Simulation summary

Compound	Symmetry	Case	Theory	Seebeck coefficient (1e+18 cm⁻³ doping, 900 K) [uV/K]	Seebeck coefficient (1e+19 cm⁻³ doping, 900 K) [uV/K]	Seebeck coefficient (1e+20 cm⁻³ doping, 900 K) [uV/K]	Seebeck coefficient (1e+21 cm⁻³ doping, 900 K) [uV/K]
lithium cyanamide	I4/mmm	hole transport	HSE06 + SOC	760	562	365	179